Calculated properties

| crystal | space group | system | method | remark | defect formation energy [eV] |
|---|---|---|---|---|---|
| cubic potassium bismuthate | #201 | neutral vacant oxygen site (2-fold site), relative to the pure elements, supercell of 60 atoms | SCAN+rVV10 | doubtful: it includes the strain energy of another functional's geometry | 1.95 |